Simulation summary

HSE06+D3 predicts that Tl4H4Te3Se (P1) has a mean distance from Te to its 9 nearest neighbours of 3.417 Å.